First-principles data

With r²SCAN, we obtain for Ba₂CuAgSb₂ [No. 164] (2 + 2 superlattice) a theoretical density of 6.228 g/cm^3, an avg. NN distance rNN of 3.029 Å, an a-axis lattice constant of 4.745 Å, a unit-cell parameter c of 18.86 Å, an average distance between Cu and its 3 nearest neighbours of 2.740 Å and an average distance between Ag and its 3 nearest neighbours of 2.740 Å.
Calculations on HfZrCSi [No. 6] with r²SCAN yield a theoretical density of 8.291 g/cm^3, an avg. NN distance rNN of 2.301 Å, an a-axis lattice constant of 4.989 Å, a b of 3.354 Å, a unit-cell parameter c of 7.506 Å and a lattice angle β of the conventional cell of 98.88 degrees.
Calculations on Au₂ZnGeTe₄ [No. 82] with r²SCAN yield a theoretical density of 7.244 g/cm^3, an avg. NN distance rNN of 2.669 Å, an a-axis lattice constant of 6.242 Å, a unit-cell parameter c of 12.27 Å and an average distance between Au and its 4 nearest neighbours of 2.723 Å.
With r²SCAN, we obtain for Nb2MoCu [P4/mmm] a theoretical density of 9.029 g/cm^3, an avg. NN distance rNN of 2.743 Å, an a-axis lattice constant of 3.256 Å, a unit-cell parameter c of 5.989 Å and an average distance between Nb and its 14 nearest neighbours of 2.928 Å.
Calculations on Ti3SnN [Cmcm] with r²SCAN yield a theoretical density of 6.138 g/cm^3, an avg. NN distance rNN of 2.228 Å, an a-axis lattice constant of 3.123 Å, a b of 11.37 Å, a unit-cell parameter c of 8.422 Å and an average distance between Sn and its 8 nearest neighbours of 2.862 Å.
Calculations on Ba₂Sr₂Hg₃Ga [No. 25] (1 + 1 superlattice) with r²SCAN yield a theoretical density of 6.650 g/cm^3, an avg. NN distance rNN of 3.274 Å, an a-axis lattice constant of 4.406 Å, a b of 5.139 Å, a unit-cell parameter c of 12.37 Å and an average distance between Sr and its 7 nearest neighbours of 3.462 Å.
Calculations on MgZnSbN₃ [No. 8] (2 + 2 superlattice) with HSE yield a theoretical density of 5.304 g/cm^3, an avg. NN distance rNN of 1.996 Å, an a-axis lattice constant of 5.828 Å, a b of 10.14 Å, a unit-cell parameter c of 10.75 Å and a lattice angle β of the conventional cell of 90.09 degrees.
Calculations on Ir3Au2 [R-3m] with r²SCAN yield a theoretical density of 20.83 g/cm^3, an avg. NN distance rNN of 2.731 Å, an a-axis lattice constant of 2.786 Å, a unit-cell parameter c of 34.54 Å and an average distance between Au and its 12 nearest neighbours of 2.818 Å.
Calculations on Cr₂Ru₃Rh₃Zn₄ [No. 47] (2 + 2 superlattice) with GGA-PBEsol yield a theoretical density of 10.38 g/cm^3, an avg. NN distance rNN of 2.532 Å, an a-axis lattice constant of 2.937 Å, a b of 9.075 Å, a unit-cell parameter c of 11.73 Å and an average distance between Rh and its 8 nearest neighbours of 2.578 Å.
With GGA-PBEsol, we obtain for ZrVPt4Ga2 [P-6m2] (1 + 1 superlattice) a theoretical density of 13.70 g/cm^3, an avg. NN distance rNN of 2.601 Å, an a-axis lattice constant of 4.226 Å, a unit-cell parameter c of 8.326 Å, an average distance between Zr and its 14 nearest neighbours of 3.030 Å and an average distance between V and its 14 nearest neighbours of 2.915 Å.
Calculations on TaSeS [No. 166] (4 + 4 superlattice) with r²SCAN+D3(BJ) yield a theoretical density of 7.734 g/cm^3, an avg. NN distance rNN of 2.528 Å, an a-axis lattice constant of 3.422 Å, a unit-cell parameter c of 74.18 Å, an average distance between S and its 3 nearest neighbours of 2.477 Å and an average distance between Se and its 3 nearest neighbours of 2.581 Å.
Calculations on SrY2Se2S2 [P2] (2 + 2 superlattice) with HSE yield a theoretical density of 4.035 g/cm^3, an avg. NN distance rNN of 2.803 Å, an a-axis lattice constant of 6.910 Å, a b of 8.208 Å, a unit-cell parameter c of 7.420 Å and a lattice angle β of the conventional cell of 107.6 degrees.